Computed values

When Y4PtGa3 [Pmm2] is calculated with DFT-r2SCAN, the bulk modulus B0 is 78 GPa. We ran r²SCAN+rVV10 on Ba2PdP2 [C2/m] and found that its bulk modulus B0 is 58 GPa. When Mo6GaGe [Pm-3] is calculated with DFT-r2SCAN, the bulk modulus B0 is 248 GPa. When FeRh4Al5 [P4/mmm] is calculated with DFT-r2SCAN, the bulk modulus B0 is 190 GPa.